Formula  Case  Functional  Remark  Electrostatic potential difference at s = 2.27 Å (top vacuum minus bottom vacuum) [V]
an α-In2Se3-type monolayer of Ga2SSe2 (Se-Ga-S-Ga-Se from the bottom)  uniform polarization reversal at fixed lattice, starting with the fourfold metal below and sixfold above, s is the path length over all atoms  r2SCAN+rVV10  not checked against measurements  0.00